Simulation summary

r2SCAN meta-GGA gives MgGeP2 (I-42d) (+3% biaxial strain in the (001) plane, other dimensions held) a m$_h$* (harmonic average over directions) of 0.288 m0, a median optical transition energy of 4.461 eV, a strain energy E$_s$ of 18.64 meV per atom and an average in-plane normal stress (+ tensile, − compressive) of 4.347 GPa.

DFT (PBEsol) gives TiFeSi$_2$ (Fm$\bar{3}$m) (same cell size and shape as MnFeSi$_2$) a net magnetization of 0.49 μB/atom.

r2SCAN meta-GGA gives 4H-Ag (P63/mmc) (+4.5% shear strain between [1-100] and [11-20]) a mean distance to the closest neighbouring atom of 2.835 Å, a minimum first-shell distance around Ag of 2.835 Å and a first-shell Ag bond distance (max.) of 2.947 Å.

DFT (PBEsol) gives FePtAl2 (P4/mmm) an atomic volume of 12.7 A^3/atom.

EAM (force field) predicts that Au$_3$Al (I4/mcm) (remark: doubtful: it relaxed to a cell whose proportions differ from the given one's by over 8%) has an atomic volume of 17.0 A^3/atom.

HSE06 hybrid DFT predicts that Ta$_3$HfO$_8$ (P2/c) (remark: doubtful: the cells may differ in a second way, such as a distortion that only some of them made, so their differences needn't come from the stated change) has a mean density of states in a window of roughly ±0.4 eV centred on E$_F$ of 0.360 states/eV per atom.

SevenNet-0 (machine-learned potential) gives FePdAl$_2$ (P4/mmm) an atomic volume of 13.0 A^3/atom.

SOGGA11 predicts that YHfTaO$_6$ (P$\bar{3}$1c) has a calculated minimum direct band gap of 4.507 eV.

r2SCAN-L gives MoPt$_3$Cu$_2$ (P4/mmm) (+1% (001) biaxial strain) an atomic volume of 14.4 A^3/atom.

MACE-MPA-0 (machine-learned potential) gives VMnPd$_6$ (P4/mmm) (remark: without LO-TO splitting) a maximum zone-center phonon frequency (no LO-TO splitting) of 209 1/cm.

PBEsol+DMFT gives TaV$_2$C$_2$ (R$\bar{3}$m) a largest paramagnetic-state d-shell local moment at long times of 0.177 μ_B, a max. instantaneous d moment of 1.779 μ_B and a m*/m$_{band}$ of 1.213.

DFT (PBEsol) gives CoPtNi$_6$ (P$\bar{6}$m2) a calculated energy band gap of 0.00 eV.